crystal	symmetry	method	mean longitudinal optical phonon energy [meV]
lithium zinc iodide (Li2ZnI4)	Pnma	r2SCAN+rVV10 and r2SCAN	30
Pd2Sc2O7	Fd-3m	DFT (r2SCAN)	49
cubic barium stannate	-	DFT (r2SCAN)	58
anti-Ruddlesden-Popper Ca4Sb2O	I4/mmm	r2SCAN+rVV10 and r2SCAN	28
Ba2Cu2Te2S	C2/m	r2SCAN+rVV10 and r2SCAN	19
monoclinic indium monoselenide	C2/m	r2SCAN+rVV10 and r2SCAN	24
Ca2ScAlS5	Cmc21	DFT (r2SCAN)	38
BaLaAuSeS2	Cmcm	r2SCAN+rVV10 and r2SCAN	24
cadmium phosphorus triselenide (Cd2P2Se6)	R-3	r2SCAN+rVV10 and r2SCAN	19
Al5O3N3	Pmm2	DFT (r2SCAN)	95
Ca3AsP	P21/c	r2SCAN+rVV10 and r2SCAN	32
Nd2O2Te	I4/mmm	DFT (r2SCAN)	34